DFT results

OFR2 predicts that MnFe (space group P-6m2) has a density of states within about 0.2 eV of the Fermi level of 1.135 states/eV per atom and a mean Fermi velocity of 3.520 10⁵ m/s.
PBEsol gives ScNi4Ga (space group Cmmm) a density of states within about 0.2 eV of the Fermi level of 0.609 states/eV per atom, a shear modulus (Hill average) of 78.03 GPa, a Young's modulus (Hill average) of 203.0 GPa, a Poisson's ratio (Hill average) of 0.300, a longitudinal speed of sound in a polycrystal of 6.034 km/s and a transverse speed of sound in a polycrystal of 3.222 km/s.